Computed values

According to MACE-MPA-0 (machine-learned potential), ordered Hf0.5Zr0.5O2 in P21 has an enthalpy of formation of -3.63 eV/atom.
At the SevenNet-l3i5 (machine-learned potential) level, Se8Sn3Ta in C2/m (remark: doubtful: it includes the strain energy of another functional's geometry) shows an enthalpy of formation of -0.47 eV/atom.
According to rev-vdW-DF2, tin-site antimony (next to 3 S and 3 Se) in PtS5SeSn2 in P3m1 (25% Sb) has a unit-cell parameter a of 3.675 Å, a c of 16.90 Å, an average distance from the dopant site to its 6 nearest neighbors of 2.703 Å and a volume change per atom of 0.396 %.
According to PBEsol, fluorite calcium fluoride has a mean clamped-ion dielectric constant of 2.313, a n∞ (orientational average) of 1.521 and a linear birefringence (e-ray index minus o-ray index) of 0.000. In experiments on it, the electronic permittivity is 2.04 and the refractive index is 1.4 (approximate). In experiments on CaF2 (Fm-3m), the size of the birefringence is 0.0025 (evaporated film, from columnar microstructure, optic axis normal to film).